Simulation summary

A La–vacancy defect pair (LaHf–VO) in monoclinic HfO2 (charge -2, spin 1/2, on the O site with 3 Hf at a mean 2.08 Å, about C1 symmetry, nucleus: Hf with 6 O at 2.13 to 2.44 Å, with the most spin) was studied in r2SCAN on HSE06 geometries, where its net spin on the atom (in its Voronoi cell) equals 0.367 electrons. Within r2SCAN on HSE06 geometries, a N–N defect pair (N_i–N_i) in Ga1 N1 (charge +1, spin 1/2, about C1 symmetry, nucleus: Ga with 4 N at 1.85 to 2.01 Å and 2 Ga at 2.72 to 2.73 Å, 1.85 Å from the atom with the most spin) is found to have a net spin on the atom (in its Voronoi cell) of 0.007 electrons. An interstitial Mn atom (Mn_i) in Si (charge +2, spin 5/2, about Td symmetry, nucleus: Si with 4 Si at 2.35 Å, 4.82 Å from the atom with the most spin, mean of 4 alike) was studied in PBEsol on HSE06 geometries, where its net spin on the atom (in its Voronoi cell) equals 0.028 electrons. A C–N defect pair (CO–NO) in alpha-Al2O3 (charge +1, spin 1, about C1 symmetry, nucleus: Al with 5 O at 1.86 to 1.99 Å and 1 C at 2.02 Å, 2.02 Å from the atom with the most spin) was studied in PBEsol on HSE06 geometries (remark: the ground state is unsure), where its net spin on the atom (in its Voronoi cell) equals 0.076 electrons.